DFT results

## WV3Se8 [Cm]
HSEsol results
largest spin moment on one atom: 1.367 μB

## tetragonal Sn$_{9}$Y$_{2}$Sr [P4/mmm, #123], Sc$_{\mathrm{Y}}$, 1 in 4
rev-vdW-DF2 results
density of states within about 0.4 eV of the Fermi level: 0.495 states/eV per atom

## ilmenite-type ZnGeO$_{3}$, Fe$_{\mathrm{Ge}}$, 1 in 8
r²SCAN results
substitution energy: 1.8 eV

## monoclinic Al$_{7}$Cu$_{2}$Y$_{2}$La [C2/m, #12], neutral La$_{\mathrm{Al}}$ (6-fold site), 36-atom cell
HSE results
density of states within about 0.4 eV of the Fermi level: 0.351 states/eV per atom